First-principles data

ωB97M-V//r2SCAN+rVV10 gives the reaction O-H* + SiPh(OMe)3 → O-SiPh(OMe)2* + MeOH (SiPh(OMe)3 = trimethoxy(phenyl)silane) on a-SiO2 with an OH site density of 4.1 sites/nm² (1.45 nm² supercell) (remark: r2SCAN+rVV10 missed its lab check on barriers; one patch of a glass that a learned potential made; the slab has a lower form) an activation barrier (from the adsorbed state) of 1.41 eV and a transition-state energy (relative to the separated reactants) of -0.11 eV.
r2SCAN predicts that La migration by the vacancy mechanism in TiSi2 [Fddd] (on Si's site, paired with a vacancy of Si, axes a < b < c) has a Bader charge of La (in the lowest state) of 0.73 e, a magnetic moment of La (in the lowest state) of 0.0 μB, a relaxation volume (in the lowest state) of 13.2 Å³, a shortest La-Ti distance (in the lowest state) of 2.56 Å and a shortest La-Si distance (in the lowest state) of 2.82 Å.
ωB97X-D3(BJ) predicts that gaseous Ga(OH)3⁻ (doublet, anion of: trihydroxogallium) has a zero-point energy of 1.046 eV, a lowest harmonic wavenumber of 136 cm-1 and a highest harmonic wavenumber of 3867 cm-1.
HSE06 predicts that oxygen vacancy (V_O) close to the interface between amorphous HfO2 and amorphous In2O3 (a-HfO2 side of interface 1, d = 5.4 Å) (remark: one site in one model; one charge is only metastable; this method missed its lab check) has a transition level above valence band of amorphous In2O3 (+1/0) of 2.97 eV.
HSE06 + transition-state theory with a kT/h prefactor gives an O vacancy near the interface in Hf0.5Zr0.5O2/SiO2/Si(001) (1.7 Å into the amorphous Hf0.5Zr0.5O2 from interface 2, the first interface of SiO2 with Hf0.5Zr0.5O2, total charge +1, reaction: H in the O vacancy → the vacancy + H on a nearby anion) (remark: one path at one site in one model; not checked against measurements) a log10 of the zero-point-corrected forward rate per second (at 125 °C) of -11.6, a log10 of the zero-point-corrected forward rate per second (at 400 °C) of -1.4, a log10 of the zero-point-corrected reverse rate per second (at 125 °C) of 11.0 and a log10 of the zero-point-corrected reverse rate per second (at 400 °C) of 12.0.
HSE06 gives an O vacancy (charge +1; the missing O was bonded to 3 In and 1 Zn; nearest metals Zn at 1.8 Å, In at 2.2 Å, In at 2.4 Å, In at 2.5 Å and Zn at 3.0 Å) in am-InGaZnO4 (remark: not checked against measurements; a learned potential made the glass) an energy relative to the mean of the two neighbouring charge states (positive if this form is never stable) of 1.18 eV.
HSE06 predicts that a Ta-for-Ti substitution (TaTi) in tetragonal lead titanium oxide (chemical potentials referenced to the elemental phases) (remark: a hybrid suits this metal reservoir poorly; not checked against measurements) has a formation energy with Fermi level in mid gap of 0.14 eV, a most stable charge with Fermi level in mid gap of 1 e, a formation energy with Fermi level at valence band top (charge +1) of -1.43 eV and a formation energy with Fermi level at valence band top (charge 0) of 1.32 eV.
PBEsol predicts that the [3-31] step on the (110) surface of WSi2 (tungsten silicide) (C11b structure, unreconstructed, one layer high, from the vicinal (3 2 -3) surface with terraces 5.7 Å wide) (remark: the same calculation in r2SCAN+rVV10 missed its lab check) has a step formation energy per period of 1164 meV and a step formation energy per length of 148.5 meV/Å.